DFT results

According to r2SCAN+U, MoTiLiO4 in P4_122 has a bulk modulus B0 of 109 GPa.